[r2SCAN on HSE06 geometries] BN in F-43m, No. 216, H_{i}–C_{N} pair, charge -1, spin 1/2, about Cs symmetry, nucleus: B with 1 H at 1.39 Å, 2 N at 1.51 Å and 1 C at 1.52 Å, with the most spin (remark: this charge is never the stable one; in a test radical the isotropic part was over 25% off the all-electron value): isotropic component of the boron-11 hyperfine interaction = 96.4 MHz, axial part b of the boron-11 hyperfine tensor (where A∥ = a + 2b) = 37.8 MHz